Simulation summary

Q: What does rev-vdW-DF2//r2SCAN+rVV10 give for HCl/a-InGaZnO$_4$ (coverage 12.0 nm⁻², clean starting surface) (1.16 nm² cell) (remark: a rebuilt layer, which a real surface needn't reach; one patch of a glass that a learned potential made)?
A: The vacuum potential energy step change from the unmodified surface, relative to the deep-slab potential is 0.39 eV.